Computed values

Within r2SCAN+rVV10, a surface Ti atom (bonded to 8 Si, and to F of the adsorbate; 0.2 Å above the adsorbate-free surface's top heavy atom) beside reacted CF (split into C (on Si and Ti) and F (on Ti)) on pristine C54 TiSi2(001) (0.64 nm⁻² coverage) (remark: the thin slab distorts; the surface is metastable, as it has a lower form; other products may be lower) is found to have a Ti-Si bond length (min) of 2.68 Å, a maximum bond distance r_max(Ti–Si) of 2.93 Å and a titanium–fluorine bond distance to the adsorbate of 1.80 Å.